bare rutile TiO2(110), reaction Ti(dmae)* + Hdmae(g) → Ti(dmae)2* + H* (on O) (dmae = 2-dimethylaminoethoxide) at a top Ti atom (originally bonded to 5 O), 1.15 nm² cell
functional: r2SCAN+rVV10
remark: not checked against measurements; a state may be metastable; crowded by its periodic images; sensitive to the slab's thickness
ΔE_uptake of the ligand: -0.48 eV

MnCl2 (10-14), reaction Mn* + PF3(g) → Mn(PF3)* at a top Mn atom (originally bonded to 5 Cl), 1.58 nm² slab cell
functional: ωB97M-V//r2SCAN+rVV10
remark: not checked against measurements
ΔE_uptake of the ligand: -0.39 eV

fluorinated α-Al2O3(0001) with 10.2 F/nm², reaction Al* + F* + Hdmae(g) → Al(dmae)* + HF(g) (dmae = 2-dimethylaminoethoxide) at a top Al atom (originally bonded to 3 F and 3 O), rebuilt surface structure, A_cell = 1.37 nm²
functional: ωB97M-V//r2SCAN+rVV10
remark: not checked against measurements; the surface has many rebuilt forms, and lower ones may exist
ΔE_uptake of the ligand: -2.36 eV

SnF4 (001), reaction Sn(OCH3)* + F* + CH3OH(g) → Sn(OCH3)2* + HF(g) at a top Sn atom (originally bonded to 6 F), 1.65 nm² slab cell
functional: HSE06-D3(BJ)//r2SCAN+rVV10
remark: not checked against measurements
ΔE_uptake of the ligand: 0.20 eV